Simulation summary

chd adsorbed on Ru(0001) precovered with 1.9 C6H6 per nm², 1.59 nm² cell, chd: 1,3-cyclohexadiene
functional: rev-vdW-DF2
minimum adsorbate–surface C–Ru distance: 2.17 angstrom
length of the longest C-C bond within the adsorbed species: 1.53 angstrom

SiH2OC(CH3)(CHC(CH3)(O)) adsorbed on Ru/Si-terminated CsCl-type RuSi(110)
functional: rev-vdW-DF2
minimum adsorbate–surface C–Ru distance: 2.26 angstrom
minimum adsorbate–surface C–Si distance: 2.42 angstrom
minimum adsorbate–surface O–Si distance: 1.70 angstrom
minimum adsorbate–surface Si–Ru distance: 2.35 angstrom
shortest Si_ads–Si_surf distance: 2.81 angstrom
minimum adsorbate–surface H–Ru distance: 1.72 angstrom

CO/RuAl(110), clean surface, adsorbed as the whole molecule, 1.00 per square nanometre
functional: RPBE
shortest C-Ru bond length between adsorbate and surface: 1.89 angstrom